A film, in (110) orientation, of IrAl (≈11 Å thick, Al → Pt substitution at the outermost Al sites) was studied in DFT (PBEsol), where its average distance from each atom to its closest neighbor equals 2.545 Å, its thickness between the outermost atoms equals 8.933 Å and its distance from a substituted site to the nearest host atom in the film equals 2.616 Å. A (111) slab of Au in Fm-3m (9.4 Å thick film) was studied in DFT (PBEsol), where its average distance from each atom to its closest neighbor equals 2.895 Å, its z_max − z_min of the slab's atomic positions equals 7.096 Å and its min. internuclear distance equals 2.887 Å. Within DFT (PBEsol), a (100) slab of alpha-cristobalite SiO₂ in P4₃2₁2 (5.0 Å thick film) is found to have an average distance from each atom to its closest neighbor of 1.632 Å, a z_max − z_min of the slab's atomic positions of 2.129 Å and a min. internuclear distance of 1.618 Å. Within DFT (PBEsol), the (11-20) surface of CuInO2 in R3m (6.9 Å film) is found to have an average distance from each atom to its closest neighbor of 1.947 Å, a z_max − z_min of the slab's atomic positions of 5.266 Å and a min. internuclear distance of 1.802 Å. Within DFT (PBEsol), the (10-10) surface of TiMoN2 in P-3m1 (4.9 Å film) is found to have an average distance from each atom to its closest neighbor of 2.030 Å, a z_max − z_min of the slab's atomic positions of 3.644 Å and a min. internuclear distance of 1.948 Å. Within DFT (PBE), a (100) slab of MgHg₂ in I4/mmm (9.8 Å thick film) is found to have an average distance from each atom to its closest neighbor of 2.963 Å, a z_max − z_min of the slab's atomic positions of 8.245 Å and a min. internuclear distance of 2.924 Å. Within DFT (PBE), the (001) surface of rock-salt HfN in Fm-3m (6.8 Å film) is found to have an average distance from each atom to its closest neighbor of 2.212 Å, a z_max − z_min of the slab's atomic positions of 4.751 Å and a min. internuclear distance of 2.142 Å. Within PBE+D3(BJ), a 2D sheet of Sb₂Se₃ in Pnma (2-layer stack) is found to have an average distance from each atom to its closest neighbor of 2.672 Å, a thickness between the outermost atoms of 11.22 Å and a mean interlayer spacing ⟨d⟩ of 5.963 Å. Within r2SCAN meta-GGA, a (111) slab of Ru₂P in Fm-3m (15.8 Å thick film) is found to have an average distance from each atom to its closest neighbor of 2.375 Å, a z_max − z_min of the slab's atomic positions of 14.15 Å and a min. internuclear distance of 2.366 Å. Within DFT (PBE), the (010) surface of Pb6SSe5 in C2/m (13.1 Å film) is found to have an average distance from each atom to its closest neighbor of 2.881 Å, a z_max − z_min of the slab's atomic positions of 11.01 Å and a min. internuclear distance of 2.776 Å. The (110) surface of galena (PbS) in Fm-3m (10.4 Å film) was studied in DFT (PBEsol), where its average distance from each atom to its closest neighbor equals 2.832 Å, its z_max − z_min of the slab's atomic positions equals 8.126 Å and its min. internuclear distance equals 2.801 Å. Within DFT (PBE), a (11-20) slab of TiCu in P-6m2 (6.8 Å thick film) is found to have an average distance from each atom to its closest neighbor of 2.601 Å, a z_max − z_min of the slab's atomic positions of 5.396 Å and a min. internuclear distance of 2.560 Å. Within r2SCAN meta-GGA, a (111) slab of Rb₂SbCl₆ in Fm-3m (11.7 Å thick film) is found to have an average distance from each atom to its closest neighbor of 2.738 Å, a z_max − z_min of the slab's atomic positions of 8.762 Å and a min. internuclear distance of 2.511 Å. Within DFT (PBE), a (100) slab of perovskite LaLuO₃ (9.0 Å thick film) is found to have an average distance from each atom to its closest neighbor of 2.194 Å, a z_max − z_min of the slab's atomic positions of 7.666 Å and a min. internuclear distance of 2.073 Å. Within DFT (PBEsol), a (010) slab of W₂GeSi₃ in Amm2 (4.6 Å thick film) is found to have an average distance from each atom to its closest neighbor of 2.553 Å, a z_max − z_min of the slab's atomic positions of 3.087 Å and a min. internuclear distance of 2.527 Å. Within DFT (PBEsol), the (11-20) surface of HfMoN2 in P-6m2 (5.9 Å film) is found to have an average distance from each atom to its closest neighbor of 2.074 Å, a z_max − z_min of the slab's atomic positions of 4.531 Å and a min. internuclear distance of 1.997 Å.